First-principles data

We ran harmonic transition-state theory on RPBE//rev-vdW-DF2 on the reaction Ru(C2H5)Cp(CO)2* → Ru(C2H5)(CO)2* + (Cp)* on Ru(10-15) precovered with 8.9 O per nm² (lateral cell area: 1.69 nm²) (remark: the layer has a lower arrangement that the search missed; the layer rearranges into a higher form than its reference, and a lower one may exist; the search may have missed a lower arrangement of the layer; DFT didn't follow the whole path; may be too fast, as any rise to the separated fragments isn't counted) and found that its log₁₀ of the reaction probability per gas-surface collision at 300 °C, without blocking by the layer is -28.5.